LAK on r²SCAN geometries predicts that an O atom (bonded to 2 Ga and 1 Zn; to 1 In and 2 Ga without the defect; 1.82 Å from the defect) at interstitial H (charge +1; as a hydroxyl; nearest metals In at 2.5 Å, Ga at 2.7 Å, In at 2.7 Å, In at 2.9 Å and Ga at 2.9 Å) in amorphous In-Ga-Zn-O (In:Ga:Zn = 2:1:2) (remark: such values missed their lab check; a learned potential made the glass) has an oxygen-17 quadrupolar coupling C_Q of 2.31 MHz.

HSE06-D3//r²SCAN+rVV10 gives atomic O adsorbed on dried amorphous SiO2, with strained, exposed Si and 1.4 free OH per nm² (areal density of adsorbates: 0.69 nm⁻²) (remark: the same calculation in r2SCAN+rVV10 missed its lab check; one small patch, and a learned potential made the glass; the surface is metastable, as it has a lower form; a bond of the surface opens) an adsorbate binding energy Eb (more negative = stronger binding) of -2.33 eV and a binding energy relative to ½ O2 (negative = more stable than ½ O2) of 0.39 eV.

rev-vdW-DF2 gives the reaction CH3CH2CH* → CH3CH2C* + H* on Si-terminated TaSi2(10-12) a d(C–H) at the transition state for the bond being cleaved of 1.54 angstrom, an abs(ν_imag) at the TS, rigid slab of 933 1/cm, a Q_ads^TS (Bader, net) of -1.41 e and a zero-point energy contribution to the forward activation barrier of -0.14 eV.

ωB97M-V//ωB97X-D3(BJ) gives gaseous W(PF3)3 (name: tris(trifluorophosphine)tungsten) an energy change of the cation on relaxation from the neutral geometry of -0.68 eV and an energy of the relaxed anion relative to the anion at the neutral geometry of -0.16 eV.

ωB97M-V//ωB97X-D3(BJ) gives the gas-phase reaction W(CO)4(PF3)⁻ → W(CO)3(PF3)⁻ + CO (remark: not checked against measurements) a dissociation energy D_0 of 2.05 eV.

ωB97M-V with measured sublimation enthalpies and rev-vdW-DF2's formation energy of the solid predicts that the reaction WO2Cl2(g) + 5 SiH3N(CH3)2(g) → WSi2(s) + 5 CH3NCH2(g) + SiCl2(g) + 2 SiO(g) + 10 H2(g) (remark: this method missed its lab check) has a ΔHr at 298 K of 8.03 eV.

optB88-vdW//rev-vdW-DF2 predicts that the reaction Pt(CH3C(O)CHC(CH2)O)* → Pt* + CH3C(O)CHC(CH2)O* on Si-terminated PtSi(011) (axes b < a < c) (remark: the same calculation in rev-vdW-DF2 missed its lab check) has a forward activation barrier from the adsorbed reactant of 0.25 eV.

r²SCAN ΔSCF predicts that an O atom (neighbours Zn at 2.12 Å (which has 4 O), In at 2.13 Å (5 O), In at 2.16 Å (5 O), Zn at 2.17 Å (5 O); 2.27 Å from the defect) at an O vacancy (charge +2; the missing O was bonded to 1 In and 3 Zn; nearest metals Zn at 2.0 Å, In at 2.3 Å, Zn at 2.4 Å, Zn at 2.5 Å and In at 3.6 Å) in amorphous In-Ga-Zn-O (In:Ga:Zn = 5:1:6) (remark: not checked against measurements; a learned potential made the glass; without the cell's charged background, about 0.2 eV higher per unit of positive charge) has an EB(O 1s) − ⟨EB(O 1s, defect-free film)⟩ of 0.26 eV.

r²SCAN+rVV10 predicts that bis(ethylcyclopentadienyl)ruthenium adsorbed on a full inhibitor layer of acetylacetone (enol) (bound by Hacac + OH* → C5H7O2* + H2O; 3.6 per nm²) on a-Al2O3 with an OH site density of 7.2 sites/nm² (1.11 nm² supercell) (remark: crowded by its periodic images; one patch of a glass that a learned potential made; the slab has a lower form) has a minimum C(molecule)–H(inhibitor) distance of 2.54 angstrom, a height of the precursor Ru atom above the topmost heavy atom of the undisturbed layer of 2.5 angstrom and an adsorbate net charge from Bader analysis of 0.00 e.

HSE06 on r²SCAN geometries gives an ordered alloy with Be on 1 of 16 Si sites in Si (Fd-3m) (neutral Si15Be cell of symmetry F-43m, in tension along [111], other stresses relaxed) (remark: on a coarse k-mesh that may miss the band edges) a band gap at the r2SCAN peak stress (highest occupied to lowest unoccupied level, zero if the solute adds carriers) of 0.00 eV.

HSE06 ΔSCF on r²SCAN geometries predicts that an O atom (neighbours Ga at 1.84 Å (which has 4 O), Zn at 1.98 Å (4 O), Zn at 2.04 Å (4 O), Zn at 2.21 Å (4 O)) in amorphous Ga-Zn-O with Ga:Zn = 1:1 (defect-free, melt-quenched sample 1) (remark: not checked against measurements; a learned potential made the glass) has an EB(O 1s) − ⟨EB(O 1s, defect-free film)⟩ of 0.09 eV.

rev-vdW-DF2 gives atomic Ru adsorbed on Al-terminated RuAl(100) precovered with 7.4 Al per nm² (surface cell area 1.07 nm²) a shortest Ru-Al distance (adsorbate Ru, surface Al) of 2.38 angstrom.